Simulation summary

With DFT-PBE, we obtain for cubic double perovskite Sr2ZnMoO6 (-1% biaxial strain in the (110) plane) (remark: doubtful) an electron effective mass of 1.61 m0. With DFT-PBE, we obtain for Ni2SSe in No. 187 a volume per atom of 14.5 Å^3/atom. Calculations on InZnBiS4 in I-4 (at 0.5 GPa) with DFT (r2SCAN) yield a lattice parameter along the a axis of 5.491 angstrom, a unit cell dimension c of 12.09 angstrom, a density of 4.716 g/cm3, a nearest-neighbor distance averaged over all atoms of 2.420 angstrom and a mean In-site bond distance (CN = 4) of 2.481 angstrom. Calculations on SnPbZr2O6 in No. 123 with MACE-MPA-0 (machine-learned potential) yield a volume per atom of 14.8 Å^3/atom. Calculations on La2S2Te in No. 139 (at 2 GPa) with HSE06@PBE yield a calculated smallest direct gap of 1.934 eV. Calculations on IrO2 in P42/mnm (-3% uniaxial strain along [110], other dimensions held) with PET-OMat-S (machine-learned potential) yield an energy difference ΔE with respect to the unstrained lattice of 15.59 meV atom⁻¹ and a uniaxial stress (+ tensile, − compressive) of -15.91 GPa. Calculations on SiO2 in P6222 with mBJ (remark: doubtful) yield a hole effective mass (harmonic mean over directions) of 3.772 m0. With optB88-vdW, we obtain for 1T-hafnium(IV) selenide in No. 164 a c33 of 46.75 GPa, a c44 of 13.94 GPa and a Poisson's ratio (Voigt–Reuss–Hill average) of 0.223. Calculations on hexagonal close-packed elemental silver with DFT (r2SCAN) yield a density of states within about 0.2 eV of the Fermi energy of 0.277 states/eV per atom and a Fermi-surface average of v_F of 13.74 10⁵ m/s. Calculations on TiV2NbO8 in No. 12 with BLYP yield a total magnetic moment per atom of 0.25 μB per atom. With HSEsol, we obtain for a nanosheet of GeBi2Te4 (+2% biaxial strain in its plane) (remark: doubtful) a valence band maximum below the vacuum level of 5.73 eV. Calculations on Zn5SeTe4 in No. 160 with DFT-PBEsol yield a hole effective mass (harmonic mean over directions) of 0.189 m0.